Simulation summary

1. Ag$_3$AlS$_4$ (Amm2): HSE06 calculated band gap 0.0 eV